Crystal	Space group	Method	Magnetic moment [μB/atom]	measured
LaSr₃P₃	Cc	r²SCAN	0.00	-
Co₇La₂	R3̄m	GGA-PBE	0.92	Co7La2 (P63/mmc): saturation moment per atom = 0.733 μB